Ge_Ru at the Σ3 (111)[1$\bar{1}$0] STGB in CsCl-type RuAl, Ru substitutional site, 1.2 Å off the boundary plane, 1 solute/0.62 nm²
functional: r2SCAN meta-GGA
remark: not checked against measurements
E$_{seg}$ relative to a substitutional site in bulk RuAl (negative if bound): -0.93 eV

Ni in place of Ru at the RuAl(110) / 3C-SiC(111) (Si-terminated) coincidence interface, substituting on the most open Ru site, one solute atom per 1.64 nm², matched at 13:20 surface cells, rotated by 16.1°, SiC strained by 0.8% and -1.3%
functional: r2SCAN meta-GGA
remark: not checked against measurements; an idealized interface, with no sites tried inside the SiC
E$_{seg}$ relative to a substitutional site in bulk RuAl (negative if bound): 0.57 eV